| crystal | method | E − E_initial [eV] |
|---|---|---|
| Si: silicon with 1 B and 2 P added, and 2 Si removed, in charge state +1, structure 800f0b | PBEsol | -0.40 |